DFT results

| Crystal | Space group | Case | Method | Remark | Surface formation energy [J/m2] |
|---|---|---|---|---|---|
| tetragonal Ac$_3$Co$_2$Ni$_4$B$_6$C$_3$(112) surface | I4/mmm | no spin | PBEsol | - | 1.5 |
| cubic Ba$_6$RuSn$_2$(210) surface | Fm$\bar{3}$m | - | r2SCAN+rVV10 | perhaps lowered by a distortion | 0.5 |
| Pt7Te | Fm-3m | (211) surface | r2SCAN+rVV10 | perhaps lowered by a distortion | 1.1 |
| hexagonal Ti$_3$WC$_4$(20$\bar{2}$3) surface | P6$_3$/mmc | - | PBEsol | perhaps lowered by a distortion | 3.1 |